First-principles data

Bi2HgNpO8 [Cmmm, no. 65]; r²SCAN; absorption of a small sphere in water (400 to 700 nm): 8.8 μm²/μm³; absorption of a small sphere in water (700 to 1350 nm): 6.5 μm²/μm³
Lu3NiRh2 [P4/mmm]; r²SCAN; absorption of a small sphere in water (400 to 700 nm): 26 μm²/μm³; absorption of a small sphere in water (700 to 1350 nm): 6.2 μm²/μm³
Cu2HfPd [Pmmn, no. 59]; r²SCAN; absorption of a small sphere in water (400 to 700 nm): 12 μm²/μm³; absorption of a small sphere in water (700 to 1350 nm): 7.2 μm²/μm³
Ga2InSn [Pmmn, no. 59]; r²SCAN; absorption of a small sphere in water (400 to 700 nm): 4.2 μm²/μm³; absorption of a small sphere in water (700 to 1350 nm): 1.2 μm²/μm³